Q: What does LDA give for neutral B on the Ga site (site 1 of 2) in GaBP₂ (space group P3m1, No. 156) (32-atom cell, from the pure elements) (remark: doubtful: it includes the strain energy of another functional's geometry)?
A: The energy of formation is 0.00 eV.

Task: estimate the MACE-MPA-0+D3(BJ) (machine-learned potential) result for ordered InAs₀.₂Sb₀.₈ (space group I4̄, No. 82).
Answer: bulk modulus B0 46 GPa

Q: What does HSE06+D3 give for an atomically thin sheet of TaNaBr₆ (space group C2/m, No. 12) (1 layer)?
A: The electron affinity is 4.69 eV.

Q: What does r2SCAN give for Ti₈N₃O (space group C2/m, No. 12)?
A: The density of electronic states g(E) within roughly 0.4 eV on either side of the Fermi level is 0.683 states/eV per atom.

Q: What does HSE06 give for OsK₂O₂F₄ (space group C2/m, No. 12)?
A: The theoretical electronic band gap is 3.22 eV.

Task: estimate the r2SCAN+rVV10 result for an atomically thin sheet of Sn₂CaBr₆ (space group C2/m, No. 12) (1 layer).
Answer: orientationally averaged effective hole mass (harmonic average) 1.899 m_e

Q: What does LDA+U give for NiSb₇Te₆ (space group C2/m, No. 12) (close pair) (remark: doubtful: it includes the strain energy of another functional's geometry)?
A: The pairwise interaction energy ΔE_int (positive = repulsive) is -0.403 eV.

Q: What does optB88-vdW give for ordered ZrPtS₀.₅Se₃.₅ (space group P3m1, No. 156)?
A: The density of electronic states g(E) within roughly 0.4 eV on either side of the Fermi level is 0.172 states/eV per atom.

Q: What does r2SCAN+D3(BJ) give for neutral Ge on the Au site (next to 1 Au and 2 Ge) in Au₃Ba₂Ge (space group Pmm2, No. 25) (24-atom cell, from the pure elements)?
A: The energy of formation is 0.22 eV.

Q: What does HISS give for a substitutional W dopant in fcc nickel (1 in 27) (remark: doubtful: the cell isn't fully relaxed)?
A: The density of electronic states g(E) within roughly 0.4 eV on either side of the Fermi level is 0.242 states/eV per atom, the spin polarization near the Fermi level is 21.32 %, the total magnetization of the cell is 23.05 Bohr magnetons and the largest atomic spin magnetic moment is 1.121 Bohr magnetons.

Task: estimate the r2SCAN result for SnK₂SeTe (space group P1̄, No. 2).
Answer: lattice parameter a 4.484 angstrom, lattice constant b 9.203 angstrom and lattice constant c 9.794 angstrom

Q: What does LDA give for a neutral Y vacancy (site 4 of 4) in Y6ScInN8 (space group P2/m) (32-atom cell) (remark: doubtful)?
A: The total magnetization of the cell is 0.000 Bohr magnetons and the largest atomic spin magnetic moment is 0.000 Bohr magnetons.

Q: What does HSE06+D3(BJ) give for arsenic monosulfide (space group C2/m, No. 12)?
A: The density of electronic states g(E) within roughly 0.4 eV on either side of the Fermi level is 0.017 states/eV per atom.

Q: What does r2SCAN+rVV10 give for Ti substituting for Ni in L12 Ni3Sn (space group Pm-3m) (1 in 24)?
A: The density of electronic states g(E) within roughly 0.4 eV on either side of the Fermi level is 0.626 states/eV per atom.

Task: estimate the r2SCAN result for a neutral Mg vacancy defect in ordered Mg₀.₂₅Cd₀.₅Zn₀.₂₅Se (space group P4̄2m, No. 111) (32-atom cell) (remark: doubtful: the moment doesn't fit the electron count, so bands are partly filled on this k-mesh).
Answer: total magnetization of the cell 0.889 Bohr magnetons and largest atomic spin magnetic moment 0.111 Bohr magnetons

Q: What does LDA give for CdLi₂SiTe₄ (space group I4̄2m, No. 121) (remark: doubtful)?
A: The orientationally averaged effective hole mass (harmonic average) is 0.349 m_e.